First-principles data

* Ba3Gd2O7 [I4/mmm], (101) surface plane, terminated by half a layer of Ba, with O beneath: DFT (r2SCAN) electron work function 3.63 eV
* Bi2GaO5 [C2/c], (001) surface, ending in Ga over O: DFT (r2SCAN) γ_surf 0.61 J/m2
* o-MgB12C2, P_C: DD-RSH-CAM (+/0) defect level above the top of the valence band 3.02 eV, (+/0) defect level below the bottom of the conduction band 0.05 eV
* Ge, In_Ge-P_Ge associate: hybrid DFT (HSE06) association energy (energy cost of separating the pair) for (In_Ge-P_Ge)^{0} from In_Ge^{-} + P_Ge^{+} 0.70 eV
* Sr2Rh5B4 [Fmmm], (111) surface plane, terminated by half a layer of Rh, with Sr beneath: DFT (r2SCAN) displacement of surface rhodium atoms away from the middle of the slab -0.12 Å
* C12H12Cl4Cu2N6 [C2/c], (001) surface plane, H-terminated, with CH, H (out of CuH), C (out of C2H), C, Cl, N, C (out of CCl), CH (out of C2H), Cu (out of CuH), C and NH2Cl beneath, from the bulk band edges: hybrid DFT (HSE06) VBM depth below vacuum 5.90 eV
* cubic Sc2O3 [Ia-3], V_Sc-H_i associate: hybrid DFT (HSE06) (remark: the host may rearrange around v_Sc–H_i(+1)) spin magnetic moment in the +1 charge state 1 μB
* AgCrP2Se6 [C2]: r2SCAN+rVV10 net magnetic moment of the monolayer 3 μB per formula unit, geometric thickness of one layer (without vdW radii) 3.39 Å, monolayer strain on release from the crystal 0.0 %, bulk interlayer spacing 6.73 Å, minimum interlayer atom–atom distance 3.84 Å
* BiIn2Te4 [P4/nnc], (100) surface plane, Te-terminated, with Te and BiIn2 beneath: r2SCAN+rVV10 direction-averaged surface stress (tensile positive) 0.1 N/m
* bulk Janus 3R-MoSeS, F_S: r2SCAN+rVV10 with HSE06 band edges zero-phonon line energy E_ZPL for capture of a hole by the defect with charge 0 0.76 eV, d_FC (hole capture, initial charge state 0) 0.35 eV, mean phonon energy E_ph for capture of a hole by the 0 charge state 22 meV, lower-bound Huang-Rhys factor for capture of a hole by the defect with charge 0 16.0, classical barrier for nonradiative hole capture in charge state 0 0.12 eV, vertical emission energy for radiative hole capture by the 0 state 0.42 eV
* LiTaO3 [Pnma], V_O, direct coordinates 0.39 0.25 0.69, Wyckoff symbol 4c: r2SCAN with HSE06 band edges (remark: further charges may be stable) number of unpaired electrons (q = +2) 0.00, number of unpaired electrons (q = +1) 1, number of unpaired electrons (q = 0) 0.00
* Mn3Ru3ZnP4 [P-6m2], (11-20) surface plane, P-terminated, with Ru beneath: DFT (r2SCAN) electron work function 4.37 eV